Simulation summary

Compound, Symmetry, Case, Method, Remark, Result
amorphous ternary oxide containing indium and gallium in a mole ratio of 1 to 5, -, "In atom (bonded to 6 O; 3.69 Å from the defect) at interstitial H (charge -1; as H on metal; nearest metals Ga at 1.5 Å, In at 2.2 Å, Ga at 2.7 Å, Ga at 3.1 Å and Ga at 3.2 Å)", HSE06 on r2SCAN geometries, "such values missed their lab check, which had only other elements; a learned potential made the glass; usually not the lowest form at this charge", ¹¹⁵In NQCC (C_Q) 246 MHz
amorphous In-Ga-Zn oxide (In:Ga:Zn = 2:1:2), -, "In atom (bonded to 5 O and 1 H; to 6 O without the defect; 1.97 Å from the defect) at an O vacancy holding one H (charge +1; as H on metal; the missing O was bonded to 2 In and 1 Zn; nearest metals In at 2.0 Å, Zn at 2.1 Å, In at 2.1 Å, Zn at 2.9 Å and Ga at 3.6 Å)", DFT-r2SCAN, "such values missed their lab check, which had only other elements; a learned potential made the glass", ¹¹⁵In NQCC (C_Q) -40 MHz; asymmetry parameter η of the electric field gradient tensor 0.53
OH on fluorinated monoclinic ZrO2(001) with F_br at 7.5 nm⁻², -, "coverage 0.93 per nm², intact", r2SCAN+rVV10, -, sum of the net atomic Bader charges over the adsorbate -0.25 e; ΔE_vac on adsorption -0.26 eV; adsorbate spin magnetic moment from Hirshfeld partitioning (absolute value) 0.58 μB
"Si0.5Ge0.5(100) with Si–OH and Ge–H on every dimer, alternating sides along the dimer row", -, "O atom (in CO; bonded to C) of reacted CO (inserted into a surface Ge-Si bond), coverage 0.82 per nm²", HSE06 ΔSCF on r2SCAN+rVV10 geometries, "one random arrangement of the alloy; other products may be lower; less sure, as electrons probably drifted into a level that the hole pulls down", "O 1s BE (vs. E_vac of the adsorbate-free surface, one-point calibration to experiment) 535.44 eV"
wurtzite AlN, P63mc, "Mg on Al's site next to a vacancy of Al, net spin 2 μB at charge +2 and 1 μB at charge +1, in a metastable form at charge +1", HISS, "the same atoms are lower as another defect; one charge is never the lowest (negative U); from an extrapolated curve; such barriers missed their lab check, and real ones can be far lower", "classical hole capture barrier at charge +1 from the configuration coordinate diagram 0.07 eV; Marcus hole-capture barrier, q = +1 0.06 eV"
hexagonal La2O3, P-3m1, "F on O's site, on the O site with 6 La neighbours at a mean 2.73 Å, net spin 0 μB at charge +1 and 1 μB at charge 0", HISS, the host also self-traps holes; such values missed their lab check, luminescence band width at 0 K for capture of a hole by the defect with charge 0 0.50 eV
4H-SiC (P63mc) with Mn on 1.56% of the Si sites (7.6×10²⁰ cm⁻³), -, "periodic array of neutral dopants, site beside 4 C (quasi-cubic), at the undoped r2SCAN lattice, site symmetry 3m, no spin-orbit coupling", DFT-r2SCAN, "not checked against measurements; another form is close in energy, and other methods may prefer it", calculated mean energy of the majority-spin in-gap impurity band above the valence band maximum 1.35 eV; calculated E_min − E_VBM for the majority-spin impurity band in the gap 1.08 eV; calculated top of the majority-spin in-gap impurity band relative to the VBM 1.61 eV; electron filling of the in-gap majority-spin dopant band 33 %; Mn character of the majority-spin in-gap impurity band 49 %; contribution of the atoms neighboring Mn to the majority-spin in-gap impurity band 25 %
zinc-blende CdTe, F-43m, "N on Te's site, in the growth that favours it most, with chemical potentials relative to the elements of -1.03 eV for N and -1.03 eV for Te", r2SCAN+rVV10 with HSE06 band edges + a hydrogenic model with r2SCAN's band mass, not checked against measurements, energy of formation for net charge 0 with the electron chemical potential at the VBM 3.67 eV
TaSi2, "P6_222, no. 180", "vacancy-assisted indium migration, on Si's site, paired with a vacancy of Si", PBEsol on r2SCAN geometries, the same calculation in r2SCAN missed its lab check, Q at fixed vacancy concentration 0.74 eV
TaP, "I4_1md, no. 109", "unsupported 1.14-nm-thick nanosheet with (001) faces, made, 8 atomic layers, unlike faces with the top one Ta-terminated, with 9 H atoms/nm² adsorbed in an ordered layer on the top face, 300 K, current along the more conductive in-plane <100> axis", PBEsol on rescaled r2SCAN geometries, not checked against measurements; for the clean film: functionals differ widely on its moments, ballistic conductance relative to the clean film along the same crystal direction 0.679
alpha-quartz SiO2, P3221, "Hf on Si's site next to N on O's site, in its lowest form at each charge", DFT-HSE06, the pair may not be bound; the supercell may bias an open shell's anisotropy; not checked against measurements, "ΔEf (q = 0) at a hydrostatic volume change ΔV/V0 = -1.5% 80 meV; ΔEf (q = 0) at a hydrostatic volume change ΔV/V0 = +1.5% -75 meV; E_form(ε_biax = -2%) − E_form(ε_biax = 0), (001) plane, q = 0 212 meV; E_form(ε_biax = +2%) − E_form(ε_biax = 0), (001) plane, q = 0 -191 meV; formation energy at -1% strain under [100] uniaxial stress relative to the unstrained crystal, charge state 0, energetically most favourable orientation -9 meV; formation energy at +1% strain under [100] uniaxial stress relative to the unstrained crystal, charge state 0, energetically most favourable orientation -83 meV"
O2* → 2 O* over MeCp-covered Rh(211) at a MeCp density of 1.7 nm⁻², -, 1.78 nm² cell, optB88-vdW//rev-vdW-DF2, "the same calculation in rev-vdW-DF2 missed its lab check on clean surfaces' barriers; the layer has a lower arrangement that the search missed; counts from the reactant's rearranged layer; the top may be too high, as its layer is in a higher form than the reactant's", "Ea of the reverse step, with the products adsorbed apart as the reference 2.48 eV"